Simulation summary

- monoclinic HfVO<sub>4</sub> (P2<sub>1</sub>/c, No. 14): DFT-r2SCAN mean density of states in a window of roughly ±0.4 eV centred on E<sub>F</sub> 0.379 states/eV per atom, spin polarisation near the Fermi level 99.96 %, maximum local spin moment 0.842 μB
- cubic LuAu<sub>2</sub>In (Fm-3m, No. 225), Ag at the Au position (Ag<sub>Au</sub>), 1 in 16: DFT-r2SCAN mean density of states in a window of roughly ±0.4 eV centred on E<sub>F</sub> 0.338 states/eV per atom